Calculated properties

* Y2ScCu (space group P4mm): HSE06 mean atomic volume 25.6 Å^3/atom